Simulation summary

Q: What does LDA give for the (100) BaPdSi3 surface (I4mm) (6.6 Å slab)?
A: The density of states within about 0.2 eV of the Fermi energy is 0.561 states/eV per atom.

Q: What does HISS+SOC give for the (010) surface of In2Al3P3As2 (Cm) (4.0 Å film)?
A: The ionization potential is 6.30 eV.